an interstitial O2 molecule in amorphous Ga-Zn oxide (Ga:Zn = 2:1) (at a site beside a void where it rests at charge 0 as a triplet O2 molecule, with O bonded to Zn at 2.34 Å, and O bonded to no metal, Fermi level at the conduction band minimum, against O2 gas) was studied in HSE06 hybrid DFT (remark: a learned potential made the glass; not checked against measurements, and a related check on crystals missed; without dispersion; one site in one model), where its formation energy of the defect in the -1 charge state equals 0.02 eV and its formation energy of the defect in the -2 charge state equals -0.65 eV.
Within r²SCAN (VASP), Ge substituting for Si at the I3-type (T2) stacking fault on the (0001) plane of hexagonal Si [P6₃/mmc] (charge 0) is found to have a defect relaxation volume away from the fault, in the bulk-like region of 2.1 Å^3.
HfBr4 adsorbed on bare TiN(100) (coverage 0.86 per nm², intact) was studied in r²SCAN+rVV10 (remark: this method missed its lab check), where its energy of adsorption, negative when adsorption is favorable equals -3.75 eV.
A Ga atom (bonded to 4 O; 3.97 Å from the defect) at an O vacancy (charge +2; the missing O was bonded to 1 In, 1 Ga and 1 Zn; nearest metals Ga at 1.7 Å, Zn at 2.4 Å, In at 2.9 Å, Zn at 3.1 Å and In at 3.6 Å) in InGaZnO₄ quenched into the amorphous state at 270 K ps⁻¹ was studied in r2SCAN meta-GGA (remark: such values missed their lab check; a learned potential made the glass; the structure isn't a minimum in HSE06), where its gallium-71 quadrupolar coupling C_Q equals 17.0 MHz and its EFG asymmetry parameter η equals 0.54.
gaseous HfCl(NMe2) (name: chloro(dimethylamido)hafnium) was studied in ωB97X-D3(BJ), where its Hirshfeld partial charge on hafnium equals 0.37 e, its Hirshfeld partial charge on chlorine equals -0.24 e and its net Hirshfeld charge on the dimethylamide ligand equals -0.13 e.
Within HSE06 hybrid DFT, C_O near the a-SiO₂/a-InGaZnO₄ interface (model 2) (1.7 Å into the amorphous SiO2 from interface 1) (remark: one site in one model; this method missed its lab check) is found to have a +2/+1 trap level above the valence band edge of amorphous InGaZnO₄ of 1.82 eV.
Within TASK on r²SCAN geometries, rhombohedral InGaZnO₄ (R3m) with Si substituting for 25% of the Ga (3.1×10²¹ dopants per cm³) (crystal with Ga and Zn in separate layers, periodic array of neutral dopants, at the undoped r2SCAN lattice, no spin-orbit coupling) (remark: the same calculation in HSE06 missed its lab check; the Fermi level is uncertain) is found to have a height of the Fermi level above the valence band top of 4.410 eV and an optical band gap widening of 1.748 eV.
AlH(CH₃)₂* dissociation to Al(CH₃)₂* and H* on the Al/Ni-terminated NiAl(110) surface at a preadsorbed CO coverage of 8.5 nm⁻² (0.94 nm² cell) was studied in harmonic transition-state theory on optB88-vdW//rev-vdW-DF2 (remark: the same calculation in rev-vdW-DF2 missed its lab check on clean surfaces' barriers; the products may have a lower form, or attract), where its log10 of the reverse reaction rate per site in s⁻¹ at unit coverages and 300 °C equals 7.6.
the aqueous cleavage of the Ti-O bond of TiF3-OTi(OH)3 (a cluster model of TiO2) by HF2⁻ (3 further explicit waters, etchant at 1 mol/L, a path on which the metal first binds the new group) was studied in PBE0-D3(BJ)/SMD//B3LYP-D4 (remark: this method missed its lab check; the metal has fewer neighbors than in many solids, so may react far more easily than its film; the metal may hold too few waters; ωB97M-V's barriers on metals are below measured ones; forms with a further bridge, which can be much lower, were left out), where its free energy of activation ΔG_act (25 °C, max. rise from reactants or any prior minimum) equals 35.8 kJ mol⁻¹ and its log10(k_Eyring/s⁻¹) per bond at 25 °C with 1 mol/L etchant equals 6.5.
An added Al atom (bonded to 5 O at 1.84 to 2.02 Å and 1 N at 2.04 Å; 2.0 Å into the amorphous Al2O3 from the electrode's outer plane) at Al on Ti's site (2.0 Å into the amorphous Al2O3 from the electrode's outer plane) in a stack of amorphous Al2O3 between TiN(001) electrodes with 5.2 more O per nm² was studied in r²SCAN ΔSCF (remark: atoms' shifts narrowly missed their lab check; one small model of the interface; the stack has a lower, rebuilt form; includes a wider rearrangement of the stack; atoms move off their sites; the oxide's binding energies are probably too high), where its aluminum 2p photoelectron binding energy Eb below the Fermi level, calibrated to one experimental reference line equals 74.43 eV.
HBr on free-standing monolayer MoS₂ with 1/16 of the top-layer S atoms removed (coverage 0.72 per nm², intact) was studied in RPBE-D3//r²SCAN+rVV10 (remark: not checked against measurements), where its energy of adsorption, negative when adsorption is favorable equals -0.35 eV.
COH* → CO* + H* on Mo(111) was studied in rev-vdW-DF2 (remark: this method missed its lab check), where its intrinsic activation energy of the surface step, from the adsorbed reactant equals 0.38 eV.
Within LC-ωPBE-D3(BJ)/SMD//B3LYP-D4 with no outer waters, the aqueous conversion of [Cu(OH)3(H2O)] (square planar, singlet) to [Cu(OH)3(H2O)2] (square pyramidal, singlet) (balanced by liquid water) (remark: not checked against measurements) is found to have a ΔG° at 25 °C of 7.9 kJ mol⁻¹.
An O atom (bonded to 3 Hf at 2.02 to 2.09 Å; 2.5 Å from the defect's centre; 4.3 Å into the monoclinic HfO2(010) from the electrode's outer plane) at interstitial O (2.1 Å into the monoclinic HfO2(010) from the electrode's outer plane) in a stack of monoclinic HfO2(010) between TiN(001) electrodes was studied in PBEsol ΔSCF on r²SCAN geometries (remark: atoms' shifts narrowly missed their lab check; one small model of the interface; the stack has a lower, rebuilt form; includes a wider rearrangement of the stack; atoms move off their sites; the oxide's binding energies are probably too high), where its oxygen 1s photoelectron binding energy Eb below the Fermi level, calibrated to one experimental reference line equals 530.92 eV.
the Si–H bond-breaking reaction of Si(OSiH₃)(SiH₃)₂–H, a cluster model for native SiO_x on Si, with OH⁻(aq) (3 further explicit waters, etchant at 1 mol/L, associative path) was studied in ωB97M-V/SMD//B3LYP-D4 (remark: this method missed its lab check), where its reactant-complex free energy at 25 °C, referenced to the free reactants equals 36.5 kJ mol⁻¹, its relative Gibbs energy of the intermediate adduct (25 °C, separated reactants taken as zero) equals 7.1 kJ mol⁻¹, its G(TS2) − G(separated reactants) for Si–H cleavage with 2 H transfers at 25 °C equals 36.4 kJ mol⁻¹ and its G_rel of the product complex (25 °C, reference: infinitely separated reactants) equals -92.1 kJ mol⁻¹.
The reaction MeSO3H → CH3SO3* + H* (MeSO3H = methanesulfonic acid) on amorphous Si₃N₄ surface with 4.3 NH₂ nm⁻² and 4.3 NH nm⁻² (1.16 nm² cell, gas at 10 Pa) was studied in transition-state theory on rev-vdW-DF2//r²SCAN+rVV10 (remark: this method missed its lab check on sticking probabilities; its edge-sharing tetrahedra may be unusually reactive; no saddle was found; one patch of a glass that a learned potential made; the product can fall back, so it assumes a further step that takes 1 s; the slab has a lower form), where its log10(r_net / s⁻¹) per site at 150 °C, competing reactions neglected equals 4.4, its log10(r_net / s⁻¹) per site at 250 °C, competing reactions neglected equals 2.5, its log10(r_net / s⁻¹) per site at 350 °C, competing reactions neglected equals -0.1 and its log10(r_net / s⁻¹) per site at 450 °C, competing reactions neglected equals -2.0.
Within PBEsol on r²SCAN+rVV10 geometries, a free-standing (011) slab of nonpolar orthorhombic (Pbcn) ZrO₂ with 7 cation layers (indexed on a 5.0 × 5.6 × 5.2 Å cell, bare) (remark: not checked against measurements; the Pbcn crystal isn't quite a minimum; the film left that phase as it relaxed, and what it became depends on the search) is found to have a slab energy in excess of the bulk crystal divided by the total area of both surfaces of 1.436 J m⁻², a ΔE_tot w.r.t. the bulk P21/c phase of 651.7 meV per cation and a magnitude of the vacuum potential step across the slab of 0.00 eV.
An O atom (in C6H18HfN3O3; bonded to H and O; donating an H bond to O) of the adsorbed product of the step O-Hf(NMe2)3* + O3 → O-Hf(NMe2)2(NMeCH2-OOOH)* (earlier: Hf(NMe2)4 binds at O-H and loses NMe2 as HNMe2) on HfO₂(1̄11) (monoclinic, hydroxylated, 2.3 terminal OH nm⁻² + 2.3 bridging OH nm⁻²) (coverage 0.76 per nm²) was studied in PBEsol ΔSCF on r²SCAN+rVV10 geometries (remark: not checked against measurements; the product may have lower forms; less sure, as electrons probably drifted into a level that the hole pulls down), where its O 1s binding energy shift relative to O bonded to O in gas-phase O₃ equals -3.25 eV.
One NH3 molecule in amorphous Si₃₆N₂₂C₂₈H₅₄ (SiCN:H, [H] = 39 at.%) was studied in PBE0-D3(BJ) on r²SCAN+rVV10 geometries (remark: not checked against measurements; the glass is a bond-switching model; in some cells a lower path may be missing), where its permeation energy barrier ΔE_perm (top of the easiest pathway through the glass, with the free gas as zero), median value for 5 cells equals 0.17 eV and its median of ETS − E_min for diffusion over 5 cells (TS: highest point of the easiest path through the glass, min: lowest-energy site) equals 0.86 eV.
Within DFT (PBEsol), an ordered alloy with Sc on 1 of 2 Al sites in AlN [P63mc] (wurtzite structure, neutral AlScN2 cell of symmetry P3m1, Sc fills whole (0001) planes, in tension along [0001], other stresses relaxed) is found to have a true tensile stress σ at ε = 1% of 0.93 GPa, a true tensile stress σ at ε = 2.5% of 2.68 GPa, a true tensile stress σ at ε = 5% of 6.37 GPa, a true tensile stress σ at ε = 7.5% of 10.9 GPa, a true tensile stress σ at ε = 10% of 15.8 GPa and a true tensile stress σ at ε = 12.5% of 20.6 GPa.
RuO adsorbed on CO-precovered Ru(0001) with 3.9 CO per nm² (1.02 nm² cell) was studied in RPBE//rev-vdW-DF2 (remark: the same calculation in rev-vdW-DF2 missed its lab check on clean surfaces), where its formation energy E_f with respect to solid ruthenium and gaseous H₂O and H₂ equals 1.86 eV and its change in adsorption energy relative to the clean surface (positive = weaker binding) equals 0.66 eV.
Within r²SCAN on r²SCAN+rVV10 geometries, a surface O atom (bonded to Si, and to Hf of the adsorbate; 0.3 Å below the adsorbate-free surface's top heavy atom) beside reacted Hf(OEt)4 (turned into C8H21HfO4 (with H from the slab, on O)) on (101) face of alpha-cristobalite SiO₂ carrying 4.9 hydroxyls per square nanometre as single silanols (coverage 0.61 per nm²) (remark: other products may be lower) is found to have a ground-state Bader charge of O of -1.51 e and a Bader charge of O with the core hole (hole charge included) of -0.85 e.
Within ωB97M-V/SMD//B3LYP-D4, the intermediate in the aqueous cleavage of the Si-O bond of SiH-O at a corner of the cage Si4O6, whose other corners bear H (a cluster model of hydrogen silsesquioxane) by HF with H3O⁺ (3 further explicit waters, etchant at 1 mol/L, its parts already together, associative path; at this point: adduct) is found to have a Wiberg bond index (WBI) for the Si-O bond to the departing group of 0.58, an IAO net charge q(Si) of the central atom of 1.64 e, a leaving O atom charge (IAO) of -0.98 e and a Si-F Wiberg bond order (new bond) of 0.43.
the conversion of an adsorbed C5 ring to adsorbed CCCCC on Ir(111) (ring-C5: a ring of bare carbon atoms) was studied in rev-vdW-DF2 (remark: not checked against measurements), where its surface reaction energy ΔE, each adsorbate in its own cell equals -1.34 eV.
gaseous CdI2 (name: cadmium diiodide) was studied in PBE0-D3(BJ)//ωB97X-D3(BJ) (remark: not checked against measurements; probably a little low, as the bonds to iodine come out too short), where its vertical EA equals 0.74 eV and its anion VDE equals 2.43 eV.
the aqueous Ga(OH)₂(H₂O)-AsH₂ + H₃PO₄ reaction (Ga–As cleavage, GaAs cluster model) (4 further explicit waters, etchant at 1 mol/L, a path on which the metal first binds the new group) was studied in PBE0-D3(BJ)/SMD//B3LYP-D4 (remark: this method missed its lab check; the change with temperature is unreliable; the metal has fewer neighbors than in many solids, so may react far more easily than its film; the metal may hold too few waters; ωB97M-V's barriers on metals are below measured ones), where its log10(k_Eyring/s⁻¹) per bond at 80 °C with 1 mol/L etchant equals 2.3 and its log10(k_Eyring/s⁻¹) per bond at 160 °C with 1 mol/L etchant equals 4.2.
Y substituting for Zr paired with an O vacancy at the 180° domain wall on (100) in polar orthorhombic (Pca2₁) ZrO₂ (with the tetragonal pattern reversed and the polar layers in register, charge +1, defect at (0, 0, 0) and (0.25, -0.25, -0.25) of the non-polar parent's cell, 3-fold O site, one defect per 51 Å² of wall, wall moving with oxygen crossing the cation plane) was studied in HSE06 on r²SCAN+rVV10 geometries (remark: not checked against measurements), where its total barrier to moving the same area of domain wall with no defect present equals 0.079 eV.
beryllium- and zirconium-codoped wurtzite GaN, with 16.7% and 16.7% of cation sites occupied, respectively (stress-free, one quasi-random Ga32Be8Zr8N48 cell) was studied in r²SCAN+rVV10 (remark: not checked against measurements), where its lattice parameter a equals 3.207 Å and its lattice constant c equals 5.080 Å.
Within DFT-LDA, polar orthorhombic (Pca21) HfO2 with Sr on 3.12% of the cation sites and compensating vacancies on 1.56% of the O sites (stress-free, one quasi-random Hf31SrO63 cell, uniform polarization reversal with the polar and spacer layers swapping roles) (remark: not checked against measurements) is found to have an E_reversed − E_initial (dopants fixed in place) of 23.3 meV per formula unit and a spontaneous polarisation along c, taken as half the switched charge of 52.3 μC/cm2.
The vacancy-Ge pair (V_Al–Ge_Al) in α-Al₂O₃ [R3̄c] (charge -1, spin 1/2, about C1 symmetry, nucleus: Al with 6 O at 1.86 to 1.94 Å, 1.89 Å from the atom with the most spin) was studied in r²SCAN on HSE06 geometries (remark: the isotropic part lacks core polarization), where its a_iso(²⁷Al) equals -18.8 MHz and its axial hyperfine coupling constant b of ²⁷Al with A∥ = a + 2b equals 0.87 MHz.
SiBrI on Si-terminated tetragonal MoSi₂(112) was studied in rev-vdW-DF2, where its q_ads (Bader) equals -0.14 e, its work function shift on adsorption at 1 adsorbate per 1.24 nm² equals 0.28 eV and its harmonic ν_max of the adsorbate equals 423 cm-1.
Within r²SCAN+rVV10, monoclinic (P21/c) ZrO2 with Sc on 6.25% of the cation sites and Ta on 6.25% of the cation sites (stress-free, one quasi-random Zr28Sc2Ta2O64 cell) (remark: not checked against measurements) is found to have a BH of 170 GPa and a G_VRH of 93 GPa.